DFT results

With HISS, we obtain for TiRuCN (Pmm2) a calculated energy gap of 0.0 eV.